{"formula": "LaBN2", "sg": "Cmc2_1", "xc": "r2SCAN", "density [g/cm³]": 5.49, "energy above competing phases [meV/atom]": 56, "cohesive energy [eV/atom]": 6.43}
{"formula": "Rh2Se3", "sg": "Pbcn", "xc": "r2SCAN", "density [g/cm³]": 8.02, "energy above competing phases [meV/atom]": -11, "cohesive energy [eV/atom]": 4.20, "states at Fermi level [per eV per atom]": 0.07}